Simulation summary

## TlLa(CO3)2 in C2/c
DFT-r2SCAN results
Tl 6s PDOS per atom integrated over occupied states: 1.9
thallium 6s band centre (filled states only, valence band top at zero): -2.38 eV
Tl 6p PDOS per atom integrated over occupied states: 0.4
thallium 6p band centre (filled states only, valence band top at zero): -2.97 eV
La 5d PDOS per atom integrated over occupied states: 1.1
lanthanum 5d band centre (filled states only, valence band top at zero): -3.88 eV

## CsSnSe3 in P-1, 119Sn Mössbauer spectrum
r²SCAN+rVV10 results
isomer shift (IS) at the Sn site relative to CaSnO3 or SnO2: 1.47 mm/s
Sn Mössbauer ΔE_Q: 0.53 mm/s
V_zz(Sn): -6.05 ×10²¹ V/m²
Sn-site field-gradient asymmetry parameter: 0.62

## Zr3Rh2 in P4/mmm
DFT-r2SCAN results
plasma energy ħω_p: 4.16 eV
square root of the mean-square Fermi velocity: 4.07 ×10⁵ m/s
ρ_0λ product: 12.3 ×10⁻¹⁶ Ω m²
plasma frequency along the direction where it is lowest: 3.08 eV
maximum Drude plasma frequency: 4.60 eV
resistivity scaling figure of merit ρλ for the best axis: 9.87 ×10⁻¹⁶ Ω m²

## Tl2ThTeO6 in Fm-3m
r²SCAN+SOC results
valence-band spin splitting: 0.00 meV
α (VB spin splitting): 0.00 eV Å
conduction-band spin splitting Δ_c: 0.00 meV
SOC-induced spin-splitting parameter α (conduction band): 0.00 eV Å

## Yb4MgPd in F-43m
DFT-r2SCAN results
V_zz(Mg): -0.08 ×10²¹ V/m²
Mg-site field-gradient asymmetry parameter: 0.00
modulus of the magnesium nuclear quadrupole coupling e²Qq/h: 0.372 MHz
highest nuclear quadrupole resonance frequency of magnesium: 0.112 MHz
V_zz(Pd): 6.60 ×10²¹ V/m²
Pd-site field-gradient asymmetry parameter: 0.00

## Li2Be2S3 in C2/c
r²SCAN shifted to the HSE06 gap results
RI (long-wavelength limit): 2.14
electronic contribution to the dielectric constant: 4.58
optical constant n at 589 nm: 2.20
optical birefringence (λ → ∞): 0.016
Δn(589 nm): 0.018
reciprocal dispersive power: 29

## SrCuAuP in P4/nmm
DFT-r2SCAN results
minimum Cu–P interatomic distance: 2.37 Å
closest Au–Au contact distance: 2.76 Å
minimum Sr–P interatomic distance: 3.08 Å

## Y2Ir5GaB2 in P4/mbm
DFT-r2SCAN results
Y 4d PDOS per atom integrated over occupied states: 2.2
centroid of the occupied Y 4d PDOS (E_F = 0): -3.60 eV
Ir 5d PDOS per atom integrated over occupied states: 7.9
centroid of the occupied Ir 5d PDOS (E_F = 0): -3.36 eV
Ga 4s PDOS per atom integrated over occupied states: 1.1
centroid of the occupied Ga 4s PDOS (E_F = 0): -7.62 eV

## KH4C2PO6 in P21
r²SCAN shifted to the HSE06 gap results
direct absorption onset at α = 1 μm⁻¹: 7.16 eV
computed optical absorption onset relative to E_g: 0.08 eV
direct absorption onset at α = 10 μm⁻¹: 7.60 eV
direct-transition absorption coefficient α(589 nm): 0.00 per μm
theoretical maximum power conversion efficiency of a 0.5 μm thick solar cell from direct absorption: 0.0 %

## C7H15NO3 in P21
r²SCAN+rVV10 results
shear elastic modulus: 6.1 GPa
Young's modulus: 16.2 GPa
Poisson's ratio σ: 0.33
calculated density: 1.37 g/cm^3
bulk modulus: 15.0 GPa
A_U: 3.2

## Sc2CuGa8 in P4/mmm
DFT-r2SCAN results
minimum Cu–Ga interatomic distance: 2.49 Å
closest Ga–Ga contact distance: 2.70 Å
minimum Sc–Ga interatomic distance: 2.86 Å

## Nd2InGe2 in P4/mbm
DFT-r2SCAN results
shear elastic modulus: 37.7 GPa
Young's modulus: 95.3 GPa
Poisson's ratio σ: 0.26
calculated density: 7.34 g/cm^3
bulk modulus: 66.4 GPa
A_U: 0.63

## monoclinic RbH2PO4 in P21/c
DFT-r2SCAN results
electron density-of-states effective mass: 0.50 m₀
effective conduction band density of states (300 K): 9e+18 cm⁻³
splitting between the lowest and second-lowest conduction bands: 1.82 eV
effective mass of holes: 11 m₀
valence-band density-of-states effective mass: 8.7 m₀
hole effective density of states (Nv) at 300 K: 6.4e+20 cm⁻³

## Cu5Sc5O13 in P1
DFT-r2SCAN results
total magnetic moment per atom: 0.00 μ_B/atom

## NaHCl2 in R-3m
r²SCAN+SOC results
valence-band spin splitting: 0.00 meV
α (VB spin splitting): 0.00 eV Å
conduction-band spin splitting Δ_c: 0.00 meV
SOC-induced spin-splitting parameter α (conduction band): 0.00 eV Å

## CsCdNpSe3 in Cmcm
r²SCAN+rVV10 results
neptunium 5f band centre (filled states only, valence band top at zero): -0.70 eV
Se 4p PDOS per atom integrated over occupied states: 4.8
selenium 4p band centre (filled states only, valence band top at zero): -2.95 eV

## Ba2Sr2Mg3 in R-3m
DFT-r2SCAN results
volume: 44.8 A^3/atom

## TaNi12Sn3 in P4/mmm
DFT-r2SCAN results
real part of the dielectric constant at a wavelength of 633 nm: -10
ε″(633 nm): 23

## Rb2LuSi4O10F in P21/m
DFT-r2SCAN results
V_zz(Lu): 16.2 ×10²¹ V/m²
Lu-site field-gradient asymmetry parameter: 0.19
modulus of the lutetium nuclear quadrupole coupling e²Qq/h: 1370 MHz
highest nuclear quadrupole resonance frequency of lutetium: 292 MHz

## Fe2HfSnO6 in P1
DFT-HSE06 results
highest Fe on-site moment magnitude within atom-centered spheres: 3.41 μ_B

## Cu3MoS4 in P-43m
DFT-r2SCAN results
bulk modulus: 42 GPa

## Sc7C2Cl10 in C2/m
DFT-r2SCAN results
mean atoms-in-molecules (AIM) charge on Sc: 1.74 e
mean atoms-in-molecules (AIM) charge on C: -2.30 e
mean atoms-in-molecules (AIM) charge on Cl: -0.76 e

## Ni4Sn in Imma
DFT-r2SCAN results
volume: 12.3 A^3/atom

## MnNi2Pt in P4/mmm
DFT-r2SCAN results
ε_2 at 3 eV excluding the intraband (Drude) term: 18
ε_2 at 5 eV excluding the intraband (Drude) term: 5.2